Simulation summary

Within r2SCAN, PbGaTeO6 in P-31c is found to have a Bader volume averaged over Pb sites of 17.8 Å³, a Bader volume averaged over Ga sites of 7.0 Å³, a Bader volume averaged over Te sites of 8.6 Å³ and a Bader volume averaged over O sites of 13.6 Å³. Within r2SCAN, Tutton salt Rb2Zn(SO4)2·6H2O is found to have a Bader volume averaged over Rb sites of 27.0 Å³, a Bader volume averaged over Zn sites of 8.9 Å³, a Bader volume averaged over H sites of 1.7 Å³, a Bader volume averaged over S sites of 3.6 Å³ and a Bader volume averaged over O sites of 17.6 Å³. Within r2SCAN+rVV10, SrCuSbSe3 in P2_1/m is found to have a Bader volume averaged over Sr sites of 19.4 Å³, a Bader volume averaged over Cu sites of 13.8 Å³, a Bader volume averaged over Sb sites of 21.2 Å³ and a Bader volume averaged over Se sites of 32.3 Å³. nickel cobalt pyrophosphate in C2 was studied in r2SCAN+U, where its Bader volume averaged over Ni sites equals 9.4 Å³, its Bader volume averaged over Co sites equals 10.0 Å³, its Bader volume averaged over P sites equals 2.6 Å³ and its Bader volume averaged over O sites equals 13.3 Å³. NdCdPO in R-3m was studied in r2SCAN, where its Bader volume averaged over Nd sites equals 18.3 Å³, its Bader volume averaged over Cd sites equals 19.0 Å³, its Bader volume averaged over P sites equals 25.8 Å³ and its Bader volume averaged over O sites equals 15.7 Å³. NaLiHfF6 in P-31c was studied in r2SCAN, where its Bader volume averaged over Na sites equals 8.4 Å³, its Bader volume averaged over Li sites equals 2.9 Å³, its Bader volume averaged over Hf sites equals 9.8 Å³ and its Bader volume averaged over F sites equals 16.1 Å³. Within r2SCAN, YBiF6 in Fm-3m is found to have a Bader volume averaged over Y sites of 12.6 Å³, a Bader volume averaged over Bi sites of 17.8 Å³ and a Bader volume averaged over F sites of 18.4 Å³. Within r2SCAN, YScGe in P-62m is found to have a Bader volume averaged over Y sites of 18.5 Å³, a Bader volume averaged over Sc sites of 14.7 Å³ and a Bader volume averaged over Ge sites of 36.1 Å³. intermetallic Rb2ZnSn in Cmcm was studied in r2SCAN, where its Bader volume averaged over Rb sites equals 34.0 Å³, its Bader volume averaged over Zn sites equals 34.0 Å³ and its Bader volume averaged over Sn sites equals 56.2 Å³. intermetallic Sc3Rh2In3 in P-62m was studied in r2SCAN, where its Bader volume averaged over Sc sites equals 11.3 Å³, its Bader volume averaged over Rh sites equals 24.2 Å³ and its Bader volume averaged over In sites equals 25.2 Å³. V4SiSb2 in I4/mcm was studied in r2SCAN, where its Bader volume averaged over V sites equals 11.8 Å³, its Bader volume averaged over Si sites equals 16.0 Å³ and its Bader volume averaged over Sb sites equals 27.7 Å³. Y3Co2Sn3 in Cmcm was studied in r2SCAN, where its Bader volume averaged over Y sites equals 16.9 Å³, its Bader volume averaged over Co sites equals 19.7 Å³ and its Bader volume averaged over Sn sites equals 29.8 Å³.